Calculated properties

crystal	symmetry	case	theory	remark	result
HgPF6Br	P1	sheet, 2 layers	HSE06+D3	doubtful	harmonic average of the effective mass of holes over crystal directions 5.160 m_0
In2Te3	C2/m	-	r2SCAN+D4	-	N(E) within ~0.4 eV of EF 0.309 states/eV per atom
NiCo3Ti8	C2/m	-	r2SCAN	-	density 5.926 g/cc; average nearest-neighbour interatomic distance 2.590 Å; unit-cell parameter a 8.476 Å; unit-cell parameter b 8.468 Å; c lattice constant 5.274 Å; lattice angle β of the conventional cell 113.7 deg
CoLuH3	Cmcm	-	r2SCAN-L	-	N(E) within ~0.4 eV of EF 0.235 states/eV per atom
Ti6N	P-31m	neutral native Ti interstitial, 28-atom supercell	HISS	-	N(E) within ~0.4 eV of EF 0.471 states/eV per atom
Ti4C3Bi	R-3m	(11-20) face, 7.9 Å slab	PBEsol	-	N(E) within ~0.2 eV of EF 0.653 states/eV per atom
SnMg4GeO8	Cm	-	r2SCAN	doubtful: the cell and its end members may not have kept one structure	mixing energy relative to Mg2GeO4 and Mg2SnO4 in the Cmc21 structure 9.843 meV/atom
Zn5Ni2La	-	film with its surfaces parallel to the (010) planes, slab thickness of about 7 Å, indexed in the ordered cell, Zn atoms nearest the surface replaced with Mg	PBEsol	-	average nearest-neighbour interatomic distance 2.525 Å; thickness between the outermost atoms 6.661 Å; nearest-neighbour distance from a substitution site to the rest of the slab 2.596 Å